Crystal; Symmetry; Case; Method; Remark; Distance from Pd to Si (the 4 nearest Si) [Å]; Stretching force constant between Pd and Si (the 4 nearest Si) [eV/Å²]
4H-carborundum; P6₃mc, no. 186; Pd atom occupying a C lattice site (Pd_C), 4H, hexagonal carbon site, neutral charge state; HSE06 hybrid DFT; from a small supercell, whose images affect the defect strongly; 2.25; 11.1